Simulation summary

formula & symmetry & case & method & coherence fraction κ$_{C}$/κ$_{L}$ at 300 K (MLIP, BTE, one element's mass changed) [%] & four-phonon scattering fraction for heat-carrying phonons at 300 K (BTE, MLIP, one element's mass changed) [%] & mean free path above which phonons carry half of the heat at 300 K (Boltzmann transport equation, machine-learned potential, altered mass for one element) [nm] & a-axis phonon thermal conductivity κ$_{ph}$ at T = 300 K (Boltzmann transport, machine-learned force field, one element's mass artificially changed) [W/m·K] & κ$_{L}$ along b at 300 K (BTE, MLIP, one element's mass modified) [W/m·K] & c-axis κ$_{L}$ at 300 K (MLIP, phonon BTE, one element's mass modified) [W/m·K] \\
\hline
Zn2Ga2SnAs4Se & I-4m2 & temperature: 300, mass of: Sn, mass: 72.0 & Boltzmann equation in PET-MAD, on a structure that the potential relaxed and DFT didn't, with Sn's mass set to 72 & 1.31 & 10.9 & 93.2 & 15.92 & 15.92 & 9.79 \\
ordered PtSe$_{0.5}$S$_{0.5}$ & No. 115 & temperature: 300, mass of: Se, mass: 32.0 & Boltzmann equation in PET-MAD, on a structure that the potential relaxed and DFT didn't, with Se's mass set to 32 & 0.08 & 8.7 & 158.2 & 56.55 & 56.55 & 50.12 \\
MgGa$_{2}$GeN$_{4}$ & No. 121 & temperature: 300, mass of: N, mass: 32.0 & Boltzmann equation in PET-MAD, on a structure that the potential relaxed and DFT didn't, with N's mass set to 32 & 0.19 & 2.5 & 169.8 & 66.08 & 66.08 & 66.03 \\
LiScSn & No. 216 & temperature: 300, grain: 50, mass of: Li, mass: 14.0 & Boltzmann equation in PET-MAD, on a structure that the potential relaxed and DFT didn't, with Li's mass set to 14 & 1.32 & 8.1 & 100.1 & 7.96 & 7.96 & 7.96 \\